Computed values

- Si3N4 (space group P63/m), β-Si3N4-type structure, in tension along [10-11], other stresses relaxed: DFT-r2SCAN bond distance r_Si–N (bond with the largest elongation, ε_tensile = 25%) 2.112 Å, bond distance r_Si–N (bond with the largest elongation, ε_tensile = 26.2%) 2.171 Å, bond distance r_Si–N (bond with the largest elongation, ε_tensile = 27.5%) 2.278 Å